With r²SCAN, we obtain for tetragonal AlAu3Ba2Zn4 (space group P-4m2, #115) an imaginary part of the dielectric constant due to interband transitions at 0.5 eV of 80, an imaginary part of the dielectric constant due to interband transitions at 0.75 eV of 44, an imaginary part of the dielectric constant due to interband transitions at 1 eV of 35, an imaginary part of the dielectric constant due to interband transitions at 1.25 eV of 31, an imaginary part of the dielectric constant due to interband transitions at 1.5 eV of 26 and an imaginary part of the dielectric constant due to interband transitions at 2 eV of 17.
With r²SCAN, we obtain for monoclinic Ca2Mg3Pd2 (space group C2/m, #12) an imaginary part of the dielectric constant due to interband transitions at 0.5 eV of 67, an imaginary part of the dielectric constant due to interband transitions at 0.75 eV of 53, an imaginary part of the dielectric constant due to interband transitions at 1 eV of 33, an imaginary part of the dielectric constant due to interband transitions at 1.25 eV of 20, an imaginary part of the dielectric constant due to interband transitions at 1.5 eV of 13 and an imaginary part of the dielectric constant due to interband transitions at 2 eV of 5.7.
Calculations on hexagonal AsRh6Sb3Sr (space group P-6m2, #187) with r²SCAN yield an imaginary part of the dielectric constant due to interband transitions at 3 eV of 14 and an imaginary part of the dielectric constant due to interband transitions at 5 eV of 8.0.
With r²SCAN, we obtain for orthorhombic AlAu4Sr (space group Cmcm, #63) an imaginary part of the dielectric constant due to interband transitions at 0.5 eV of 96, an imaginary part of the dielectric constant due to interband transitions at 0.75 eV of 73, an imaginary part of the dielectric constant due to interband transitions at 1 eV of 60, an imaginary part of the dielectric constant due to interband transitions at 1.25 eV of 38, an imaginary part of the dielectric constant due to interband transitions at 1.5 eV of 26 and an imaginary part of the dielectric constant due to interband transitions at 2 eV of 14.